trigonal RuLaSbO6 (space group P312, #149)
functional: r2SCAN
volume: 13.9 Å³/atom